When a 4-atom indium cluster supported on hydroxylated α-Al2O3(0001) bearing 15.3 bridging OH per square nanometre (lowest heaped or upright form) is calculated with r2SCAN+rVV10, the shortest In-In distance within the cluster is 2.69 Å, the shortest distance to a surface O atom is 2.35 Å, the net Bader charge on the cluster is 0.15 e, the net Hirshfeld spin moment on the cluster is 0.0 μB and the adhesion energy against the free cluster frozen in this shape (positive if bound) is 1.72 eV. We ran r2SCAN+rVV10 on indium cluster (n = 2) on a bare MgO(100) substrate (lowest flat-lying form) and found that its shortest In-In distance within the cluster is 3.00 Å, its shortest distance to a surface O atom is 2.44 Å, its net Bader charge on the cluster is -0.09 e, its net Hirshfeld spin moment on the cluster is 1.4 μB and its adhesion energy against the free cluster frozen in this shape (positive if bound) is 1.62 eV. When a 3-atom In cluster on monolayer h-BN (lowest flat-lying form) is calculated with r2SCAN+rVV10, the shortest In-In distance within the cluster is 2.90 Å, the shortest distance to a surface N atom is 3.56 Å, the net Bader charge on the cluster is 0.09 e, the net Hirshfeld spin moment on the cluster is 2.8 μB and the adhesion energy against the free cluster frozen in this shape (positive if bound) is 0.48 eV. We ran r2SCAN+rVV10 on In_4/ML-MoS2 (ML = monolayer) (lowest heaped or upright form) and found that its shortest In-In distance within the cluster is 2.78 Å, its shortest distance to a surface S atom is 2.80 Å, its net Bader charge on the cluster is 0.92 e, its net Hirshfeld spin moment on the cluster is 0.0 μB and its adhesion energy against the free cluster frozen in this shape (positive if bound) is 1.80 eV. We ran r2SCAN+rVV10 on 3-atom In nucleus on a Ta(110) substrate (lowest heaped or upright form) and found that its shortest In-In distance within the cluster is 2.81 Å, its shortest distance to a surface Ta atom is 2.75 Å, its net Bader charge on the cluster is -0.26 e, its net Hirshfeld spin moment on the cluster is 0.0 μB and its adhesion energy against the free cluster frozen in this shape (positive if bound) is 5.92 eV. We ran r2SCAN+rVV10 on the m-HfO2(-111)-supported In_4 cluster (bare support) (lowest heaped or upright form) and found that its shortest In-In distance within the cluster is 2.87 Å, its shortest distance to a surface O atom is 2.17 Å, its net Bader charge on the cluster is 0.44 e, its net Hirshfeld spin moment on the cluster is 0.0 μB and its adhesion energy against the free cluster frozen in this shape (positive if bound) is 3.18 eV. We ran GGA-PBEsol on a 3-atom In cluster on bare tetragonal W2N(001), of the β-Mo2N type (lowest flat-lying form) (remark: the surface is metastable, as it has a lower form) and found that its shortest In-In distance within the cluster is 3.21 Å, its shortest distance to a surface N atom is 2.38 Å, its net Bader charge on the cluster is 0.09 e, its net Hirshfeld spin moment on the cluster is 0.0 μB and its adhesion energy against the free cluster frozen in this shape (positive if bound) is 7.31 eV. When indium cluster (n = 4) on a bare TiN(111) substrate with an titanium-terminated surface (lowest flat-lying form) is calculated with GGA-PBEsol (remark: includes a change of the slab's own moment; the slab's magnetism may be an artefact), the shortest In-In distance within the cluster is 2.94 Å, the shortest distance to a surface Ti atom is 2.79 Å, the net Bader charge on the cluster is -1.58 e, the net Hirshfeld spin moment on the cluster is 0.0 μB and the adhesion energy against the free cluster frozen in this shape (positive if bound) is 9.77 eV. When a 6-atom In cluster on Ru(0001), with a full layer of H in fcc hollows (lowest heaped or upright form) is calculated with r2SCAN+rVV10, the shortest In-In distance within the cluster is 3.07 Å, the shortest distance to a surface H atom is 2.09 Å, the net Bader charge on the cluster is 1.99 e, the net Hirshfeld spin moment on the cluster is 0.0 μB and the adhesion energy against the free cluster frozen in this shape (positive if bound) is 7.76 eV.